HfSi2O6 [C2/c], (21-1) surface by r²SCAN (remark: perhaps lowered by a distortion) → surface energy 1.49 J/m²
Th2Cu2Tl [Cmmm] by r²SCAN → formation energy -0.23 eV per atom
hexagonal La2O3 by HSE → calculated band gap 5.28 eV; vs lab value: band gap = 6.0 eV
FeNbO4 [C2/m] by r2SCAN+rVV10 → density 4.65 g/cm³, energy above competing phases 18 meV/atom, cohesive energy 6.27 eV/atom
Hf4AuC2N [R-3m] by GGA-PBEsol → formation energy -1.12 eV per atom
Sr3CoON2 [P4/mmm] by r²SCAN → magnetic moment 0.00 μB per atom
Cd8Zn8Te12Se3S [C2] by HSEsol → calculated band gap 1.70 eV
ordered Hf0.8Zr0.2N [I4/m] by GGA-PBEsol → density 12.66 g/cm³, energy above competing phases 22 meV/atom, states at Fermi level 0.31 per eV per atom